Computed values

At the optB88-vdW//rev-vdW-DF2 level, CF2C(O)CHC(CF3)O* → CF2C(O)CC(CF3)O* + H* on Al/Cu-terminated η2-CuAl(001) (axes b < c < a) (remark: not checked against measurements) shows a surface reaction energy ΔE, each adsorbate in its own cell of 0.61 eV.

At the LAK on r²SCAN+rVV10 geometries level, fluorine-doped 2H-MoSe2 (P63/mmc) at a doping level of 6.7×10²⁰ atoms/cm³ (2.08% Se-site substitution) (3D bulk layered phase, charge-neutral ordered dopants, undoped r2SCAN+rVV10 cell, dopant site with only a mirror plane (m), no spin-orbit) (remark: not checked against measurements; another form is close in energy, and other methods may prefer it) shows an E_C at 0.25 of K→H minus E_CBM (undoped host) of 0.172 eV, a doping-induced change in the energy of the electron valley at 0.25 along the K→H line above the conduction band edge of -0.002 eV, an energy separation of the K valence valley below the VBM in the pristine host of 0.313 eV and a change on doping in the depth of the valence valley at K below the valence band edge of 0.005 eV.

At the r²SCAN+rVV10 level, the originally bare (1-102) face of alpha-Al2O3 with 8.2 oxygen atoms removed per square nanometer and 2 F put in place of each (surface unit cell of 1.22 nm²) (remark: a rebuilt layer, which a real surface needn't reach) shows a VBM of the upper half of the slab vs. vacuum of -9.14 eV and a conduction band minimum of the slab's upper half relative to vacuum of -2.69 eV.

According to r2SCAN meta-GGA, wurtzite ZnO with 8.33% Cd on the cation sublattice ((0001) film, in-plane biaxial strain +2%, a single quasi-random Zn44Cd4O48 configuration) (remark: not checked against measurements) has a clamped static relative permittivity perpendicular to the c axis of 9.53 and a static k value along c at fixed strain of 10.54.

According to r2SCAN meta-GGA, an In atom (bonded to 5 O; to 6 O without the defect; 2.43 Å from the defect) at an O vacancy (charge 0; the missing O was bonded to 2 In, 1 Ga and 1 Zn; nearest metals In at 1.7 Å, Ga at 1.8 Å, Zn at 2.2 Å, In at 2.4 Å and In at 3.4 Å) in amorphous In-Ga-Zn oxide (In:Ga:Zn = 3:2:1) (remark: such values missed their lab check, which had only other elements; a learned potential made the glass) has a C_Q (e²qQ/h) of ¹¹⁵In of -263 MHz and an electric field gradient asymmetry parameter of 0.43.

At the r²SCAN ΔSCF on r²SCAN+rVV10 geometries level, a C atom (bonded to 3 H and N; one of 8 alike) of intact adsorbed Ti(NMe2)4 on bare, unpassivated (10-10) GaN (coverage 1.01 × 10¹⁴ cm⁻²) (remark: not checked against measurements; partly dissociated, with a bond stretched by over 18%) shows a ΔBE(C 1s) referenced to C with 3 H neighbors and one N neighbor in gaseous Ti(NMe2)4, 8-atom average of -0.19 eV, an initial-state part of the C 1s shift (relative to C bonded to 3 H and N in gaseous Ti(NMe2)4, a mean over 8 such atoms) of 1.22 eV and a final-state (screening) part of the C 1s shift (relative to C bonded to 3 H and N in gaseous Ti(NMe2)4, a mean over 8 such atoms) of -1.41 eV.

According to DD-PBE0 on HSE06 geometries, the Mg_Ga-v_P associate in zinc blende GaP (F-43m) (charge -1, spin 1/2, about Cs symmetry, nucleus: Ga with 3 P at 2.38 to 2.46 Å, 3.62 Å from the atom with the most spin, mean of 2 alike) (remark: the isotropic part lacks core polarization) has an isotropic hyperfine parameter a(⁶⁹Ga) of 343 MHz and a b(⁶⁹Ga) (axial hf term, A∥ = a + 2b) of 10.2 MHz.

According to BEEF-vdW + harmonic transition-state theory on rescaled rev-vdW-DF2 geometries and vibrations, inward diffusion of C at γ-TiAl(110) terminated by Al (indices of the four-atom cell, 1.5 C atoms/nm², from its most stable site on the surface to that up to 2.15 Å deep) (remark: not checked against measurements) has a log₁₀ k (T = 200 °C, k in s⁻¹) of -1.7, a log₁₀ k (T = 300 °C, k in s⁻¹) of 0.9 and a log₁₀ k (T = 400 °C, k in s⁻¹) of 2.7.